DFT results

With r2SCAN+rVV10, we obtain for an unsupported 2-cation-layer (001) slab cleaved from ferroelectric o-Hf0.5Zr0.5O2 (Pca21) (c is the polar axis, cation planes alternate between Hf and Zr, top and bottom surfaces each have 2 O replaced by 2 × 2 F per cell (26 Å²), face names follow the as-cut polarization) (remark: not checked against measurements; the film left that phase as it relaxed, and what it became depends on the search) a cation interlayer relaxation Δd_1,2 vs. bulk (counted from the P+ surface) of 11.2 %. Calculations on a Ga atom (bonded to 6 O at 1.91 to 2.25 Å) in amorphous Ga2O3 (defect-free, quenched sample 2) with HSE06 on r2SCAN geometries (remark: such values missed their lab check; a learned potential made the glass) yield a nuclear quadrupole coupling constant C_Q of ⁷¹Ga of 17.6 MHz. Calculations on the reaction O-H* + Hf(OtBu)4 → O-Hf(OtBu)3* + tBuOH (Hf(OtBu)4 = tetrakis(tert-butoxo)hafnium) on hydroxylated m-ZrO2(-111) with 4.5 bridging OH/nm² (1.33 nm² surface unit cell) with rev-vdW-DF2//r2SCAN+rVV10 (remark: r2SCAN+rVV10 missed its lab check on barriers) yield a ΔE‡ relative to the separated reactants of -1.60 eV. Calculations on an unsupported (11-20) nanosheet of 10 cation layers taken from the wurtzite polymorph of AlN (P6_3mc) (H2O uptake: 1 per 27 Å² per face) with one-shot HSE06 on r2SCAN+rVV10 orbitals and geometries (remark: the same calculation in r2SCAN+rVV10 missed its lab check) yield a surface energy σ (mean of both faces, relative to the crystal and free H2O at 0 K) of 0.83 J m-2 and a reaction energy per H2O taken up by the bare film (negative if exothermic) of -2.711 eV. With ωB97X-D3(BJ), we obtain for gaseous Bi(SiH3)2⁻ (singlet, anion of: bis(silyl)bismuth) a zero-point energy of 1.324 eV. With r2SCAN meta-GGA, we obtain for the C_As-H_i associate in zinc blende aluminum arsenide [F-43m] (minimum-energy configuration at every charge state) (remark: not checked against measurements) a (0/2-) level relative to the valence band maximum of 1.39 eV, a dε(0/-2)/dP, referenced to the VBM of -34 meV/GPa and a pressure dependence of the (0/-2) level depth below EC, d(EC − ET)/dP of 14 meV/GPa. Calculations on the electron-impact fragmentation of SnCl2(NH3) gas into the cation SnCl(NH3)⁺ and the atomic anion Cl⁻ with CCSD(T)//ωB97X-D3(BJ) (remark: not checked against measurements) yield a thermochemical reaction threshold ΔE(0 K) of 6.79 eV. Calculations on one Ga atom on a perfect, vacancy-free 1T-HfS2 ML sheet (freestanding) with HSE06+rVV10 on r2SCAN+rVV10 geometries (remark: the same calculation in r2SCAN+rVV10 missed its lab check; may not be converged) yield a saddle-point energy for passing through, measured from the free-atom limit of 2.10 eV. Calculations on the elementary step Ti(NH2)I4* → TiI4* + NH2* on TiN(100) with mixed N/Ti termination with harmonic transition-state theory on RPBE//rev-vdW-DF2 yield a decadic logarithm of the forward rate coefficient in s⁻¹ at 200 °C of 0.7, a decadic logarithm of the forward rate coefficient in s⁻¹ at 300 °C of 2.8 and a decadic logarithm of the forward rate coefficient in s⁻¹ at 400 °C of 4.3. With HSE06 on r2SCAN geometries, we obtain for a Ga atom (neighbours O at 1.81, 1.81 and 1.89 Å; nearest metal Ga at 2.94 Å; 1.81 Å from the defect) with the most spin in its sphere at an O vacancy (charge +1; the missing O was bonded to 1 In and 2 Ga; nearest metals In at 1.8 Å, Ga at 1.8 Å, Ga at 2.8 Å, Ga at 3.2 Å and Zn at 3.6 Å) in reduced-density amorphous InGaZnO4 (ρ = 4.75 g cm⁻³) (remark: not checked against measurements; a learned potential made the glass; this method's Ga and In couplings were 30 to 70% too small in two measured radicals; the isotropic part lacks core polarization; this form is never the stable one in HSE06) an isotropic hyperfine parameter for ⁶⁹Ga of 1229 MHz, a ⁶⁹Ga hyperfine tensor eigenvalue closest to zero of 1167 MHz, an intermediate-magnitude principal value of the ⁶⁹Ga hyperfine tensor of 1169 MHz and a largest-magnitude principal component of the gallium-69 hyperfine interaction of 1353 MHz. With scalar-relativistic r2SCAN, we obtain for an isolated neutral Cr–Rh atom pair (energies in the center-of-mass system, collision at zero impact parameter, lowest state found) (remark: not checked against measurements) a r_min at 1000 eV of 0.597 angstrom and a r_min at 3000 eV of 0.4157 angstrom. With CCSD(T)//ωB97X-D3(BJ), we obtain for the gas-phase dissociative electron attachment e⁻ + GaHMeCl → GaHCl⁻ + CH3 (remark: not checked against measurements) a thermochemical reaction threshold ΔE(0 K) of 1.25 eV. Calculations on monolayer penta-PdSe2 (free-standing) containing Pd_Se with r2SCAN+rVV10 with spin–orbit coupling (remark: such values missed their lab check) yield a (0/-) level relative to the valence band maximum of 1.61 eV, a (0/-) level's depth below the conduction band minimum of -0.01 eV and a (0/-1) charge transition level relative to the vacuum level of -3.99 eV. With r2SCAN+rVV10, we obtain for the reaction Ru(dmbd)(CO)3 → Ru(dmbd)(CO)2* + CO* (Ru(dmbd)(CO)3 = tricarbonyl(2,3-dimethylbutadiene)ruthenium) at a full inhibitor layer of butanal (bound by butanal → C4H7O* + ½ H2; 3.8 per nm²), less one molecule per cell, on bare (0001) face of ruthenium (1.57 nm² surface unit cell) (remark: an unconfirmed saddle; the inhibitors move aside, over an unknown barrier) a transition-state Ru-C distance of the reacting pairs, shorter of the two of 2.12 angstrom, a max of the two reacting Ru-C distances at the TS of 2.62 angstrom and a reacting Ru···Ru separation at the saddle point of 3.33 angstrom. Calculations on an ordered monolayer of the aminosilane C12H29NSi (O-H* + R-SiMe2(NMe2) → O-SiMe2R* + HNMe2, R = octyl) on hydroxylated α-Al2O3(0001), with 15.3 bridging OH per nm² (2.56 molecules per nm², 2 per cell) with BEEF-vdW on rev-vdW-DF2 geometries (remark: not checked against measurements) yield a reaction energy per molecule relative to the uncoated surface and gas-phase molecules (negative = favorable) of -0.42 eV. With r2SCAN-D4//PBE0-D3(BJ), we obtain for the gas-phase reaction Sb(NMe2)3 + HF → SbF(NMe2)2 + HNMe2 (remark: not checked against measurements) a heat of reaction at 298 K (ΔH, negative if exothermic) of -76.0 kJ/mol. With LAK, we obtain for fluorine on nitrogen's site in a stack of monoclinic HfO2(010) sandwiched between TiN(001) electrodes with 3.7 more oxygen atoms per nm² (electrode surface layer at interface 1, local coordination 5×Ti, areal concentration 9.4×10¹³ cm⁻²) (remark: one site in one model) a qB(F), the net Bader charge of -0.87 e. Calculations on one Ni atom on free-standing pristine graphene, at 6% biaxial tension (where it lands) with r2SCAN+rVV10 yield a Bader partial charge of nickel of 0.53 e, a Hirshfeld spin moment of Ni of 0.00 Bohr magnetons, a total magnetisation of 0 Bohr magnetons and a closest Ni–C distance of 2.08 angstrom. Calculations on the reaction Rh(acac)(CO)2* → Rh(CH3C(O)CHC(CH2)O)(CO)2* + H* on Rh(111) precovered with 1.3 acac per nm² (1.57 nm² cell, acac: acetylacetonate) with harmonic transition-state theory on r2SCAN+rVV10//rev-vdW-DF2 (remark: the same calculation in rev-vdW-DF2 missed its lab check on clean surfaces' barriers; the slab's lower magnetic state isn't used; may be too fast, as any rise to the separated fragments isn't counted) yield a decadic logarithm of the forward rate coefficient in s⁻¹ at 200 °C of 9.4, a decadic logarithm of the forward rate coefficient in s⁻¹ at 300 °C of 10.0, a decadic logarithm of the forward rate coefficient in s⁻¹ at 400 °C of 10.4 and a log10 of the reactive sticking coefficient at 300 °C, neglecting site blocking by the layer of 0.0. Calculations on the B_Si-C_O associate in α-quartz silica (minimum-energy configuration at every charge state) with HSE06 hybrid DFT (remark: not checked against measurements) yield a charge-state +1 relaxation volume, Fermi level pinned to the valence band edge of -25.8 Å3, a relaxation volume ΔV_rel of the +1 charge state, Fermi energy at the conduction band edge of -9.0 Å3, a change in formation energy per unit tensile biaxial strain in the (001) plane for charge state +1 with the Fermi level at the valence band maximum of 188 meV/%, a dE_f/dε for uniaxial stress ∥ [100] (ε > 0 in tension, q = +1, EF = E_VBM, min. over orientations) of 43 meV/% and a maximum strain derivative of the defect formation energy over orientations, uniaxial tension along [100], charge state +1, Fermi level at the VBM of 180 meV/%. Calculations on the Vac_Ge-F_i associate in diamond-cubic germanium [Fd-3m] (spin magnetic moments of 1 and 2 μB in charge states 0 and -1, respectively) with DD-r2SCAN (remark: the spin is unsure; such barriers missed their lab check, and real ones can be far lower) yield a non-radiative electron-capture barrier by Marcus theory, starting from charge state 0 of 0.46 eV and a Marcus-theory energy barrier to hole capture, initial charge -1 of 0.10 eV. With GGA-PBEsol, we obtain for the (-201) twin boundary in monoclinic HfO2 (remark: from thin grains and few k-points, so it can be tenths of an eV off; the two grains' band edges are offset, which narrows the gap) a highest occupied level minus bulk valence band maximum of 0.01 eV and an energy of the lowest empty state relative to the bulk conduction-band edge of 0.08 eV. With B2GP-PLYP-D3(BJ)//ωB97X-D3(BJ), we obtain for the gas-phase dissociative electron attachment e⁻ + triaz → (CH3)2CHNNNC(CH3)2⁻ + H (parent molecule: the neutral radical of the 1,3-diisopropyltriazenido ligand) (remark: not checked against measurements) a thermochemical reaction threshold ΔE(0 K) of 1.27 eV. Calculations on a Cl atom (bonded to Si of the surface) of reacted SiH2Cl2 (split into ClH2Si (on Si) and Cl (on Si)) on clean (100) surface of silicon with p(2×2) ordering of buckled dimers (adsorbed at a surface density of 0.85 × 10¹⁴ per cm²) with r2SCAN ΔSCF on r2SCAN+rVV10 geometries (remark: its lab check passed, but had no case like this; other products may be lower) yield an EB(Cl 2p3/2) (adsorbate-free surface E_vac = 0, calibrated to one experimental line) of 204.06 eV. Calculations on La7Rh3 [P63mc] (at the r2SCAN equilibrium geometry) with r2SCAN + Boltzmann transport with a constant mean free path (remark: not checked against measurements) yield an orbital MR (B ⊥ I, Bλ = 100 T nm, three-axis average) of 6.9 %, an orbital MR (B ⊥ I, Bλ = 1000 T nm, three-axis average) of 150 %, a longitudinal orbital MR (three-axis average, field × mean free path = 100 T nm) of 2.6 % and a longitudinal orbital MR (three-axis average, field × mean free path = 1000 T nm) of 36 %. With rev-vdW-DF2, we obtain for the dissociation step MoO(OH)(a) → MoO(a) + OH(a) on the Si-terminated (10-11) slab of hexagonal MoSi2 (remark: the barrier may be far too high, as the path may not begin at the reactant's lowest pose) a Mo–O distance in the transition state, breaking bond of 2.96 angstrom, a ν_imag of the transition state (magnitude, slab frozen) of 135 cm^-1, a q_ads(TS), net Bader charge of -1.57 e and a ΔZPE‡ (forward) of -0.03 eV. With transition-state theory on optB88-vdW//r2SCAN+rVV10, we obtain for the reaction [C2H5O]* + Hf(MeCp)2Me(OMe) → Me* + [C2H5O]Hf(MeCp)2(OMe) (Hf(MeCp)2Me(OMe) = methoxo(methyl)bis(methylcyclopentadienyl)hafnium) at a full inhibitor layer of ethanol (bound by EtOH → C2H5O* + ½ H2; 4.7 per nm²), less one molecule per cell, on bare Cu(111) (1.48 nm² cell, gas at 10 Pa) (remark: not checked against measurements; a higher saddle may lie on the way; an unconfirmed saddle; with estimated vibrations) a log₁₀ of the net reaction rate per surface site (s⁻¹) at 150 °C, side reactions ignored of -3.3, a log₁₀ of the net reaction rate per surface site (s⁻¹) at 250 °C, side reactions ignored of -3.3 and a log₁₀ of the net reaction rate per surface site (s⁻¹) at 350 °C, side reactions ignored of -3.3. Calculations on an isolated neutral Cl–Pb atom pair (lowest-lying state found, measured from the free-atom dissociation limit) with scalar-relativistic CCSD(T) (remark: not checked against measurements; lacks spin-orbit coupling, which matters here) yield an interatomic potential at 1.6 Å of 12.50 eV, an interatomic potential at 1.8 Å of 2.984 eV, an interatomic potential at 2 Å of -1.323 eV and an interatomic potential at 2.2 Å of -3.082 eV. With LAK on r2SCAN geometries, we obtain for a Zn atom (bonded to 3 O; to 4 O without the defect; 2.79 Å from the defect) at an O vacancy holding two H (charge 0; as two H on metals; the missing O was bonded to 4 Zn; nearest metals Zn at 1.7 Å, Zn at 1.8 Å, Zn at 2.8 Å, Zn at 2.9 Å and Zn at 3.7 Å) in Ga-Zn-O in the amorphous phase (Ga:Zn at. ratio 1:5) (remark: such values missed their lab check; a learned potential made the glass) a zinc-67 quadrupolar coupling C_Q of 57.4 MHz. Calculations on the reaction N-H* + MgCp2 → N-Mg(C5H5)* + CpH (first ligand exchange) on β-Si3N4(0001) with 6.0 NH2 and 6.0 NH per nm² (1.50 nm² cell) with rev-vdW-DF2//r2SCAN+rVV10 (remark: r2SCAN+rVV10 missed its lab check on barriers; a higher saddle may lie on the way) yield a surface reaction barrier from the adsorbed reactant, E_act of 1.27 eV, a ΔETS with reactants at infinite separation as reference of 0.66 eV and a reverse activation energy from the adsorbed products of 0.25 eV. With PBE0-D3(BJ)//ωB97X-D3(BJ), we obtain for the homogeneous gas reaction SiH2Cl2 + SiH2 → SiH2ClSiH2Cl (bond insertion) (remark: the same calculation in ωB97M-V missed its lab check on activation energies) a Δ‡H at 298 K (singlet PES, referenced to separated reactants) of -56.8 kJ/mol. With r2SCAN meta-GGA, we obtain for an O atom (bonded to 1 Ga and 2 Zn; 3.10 Å from the defect) at interstitial H (charge -1; as a hydroxyl; nearest metals Ga at 2.4 Å, Zn at 2.5 Å, Zn at 2.6 Å, Zn at 2.7 Å and Ga at 2.9 Å) in amorphous In-Ga-Zn oxide (In:Ga:Zn = 1:3:6) (remark: not checked against measurements; a learned potential made the glass; metals trap two of the electrons, and in HSE06 such forms are almost never as stable as charge +1; includes a lasting rearrangement of the glass; without the cell's charged background, about 0.2 eV higher per unit of positive charge; with the core hole its sign may differ) an O 1s binding energy shift without final-state effects, relative to the O average in the defect-free film of -0.42 eV and an initial-state ΔBE(O 1s) vs. the same atom without the defect of -0.15 eV.